{"compound": "Sn₃Ti₂O₁₀", "space_group": "Cmmm", "method": "PBEsol", "remark": "doubtful: it includes the strain energy of another functional's geometry", "energy relative to the ordered Cmm2 structure [meV/atom]": -4.138}
{"compound": "SiGe", "space_group": "R3m", "method": "PBEsol", "computed band gap [eV]": 0.33, "measured": "Si0.5Ge0.5 (alloy, amorphous): optical gap = 1.43 eV (film, hydrogenated a-Si,Ge:H, about 50 at.% Ge, magnetron sputtered, Tauc plot)"}
{"compound": "Rb2CuNiF6", "space_group": "Fm-3m", "method": "PBE+U", "net spin moment [Bohr magnetons per atom]": 0.10}
{"compound": "SiSn", "space_group": "P63mc", "method": "LDA", "E_form [eV atom⁻¹]": 0.15}
{"compound": "Cd₅ZnTe₆", "space_group": "P31m", "system": "+1% biaxial strain in the (0001) plane", "method": "r2SCAN", "energy relative to the unstrained structure [meV/atom]": 1.291, "mean in-plane stress (negative in compression) [GPa]": 0.733}
{"compound": "PbSiSb₂", "space_group": "R3m", "method": "PBE+D3(BJ)", "remark": "doubtful", "average electron speed at the Fermi level [10⁵ m/s]": 5.658}
{"compound": "Al₁₀WNb", "space_group": "P312", "system": "+1.5% biaxial strain in the (0001) plane", "method": "MACE-MPA-0 (machine-learned potential)", "atomic volume [Å³ per atom]": 15.8}
{"compound": "Pb3SeTe2", "space_group": "P-3m1", "method": "PET-OMAD-S (machine-learned potential)", "atomic volume [Å³ per atom]": 31.7}